First-principles data

crystal & space group & theory & N(E$_F$) [per eV per atom] \\
\hline
ZrNiAl3 & P21/m & r2SCAN & 0.44 \\
cubic Ca2 Mg1 Sn1 & Fm$\bar{3}$m, No. 225 & r2SCAN & 0.36 \\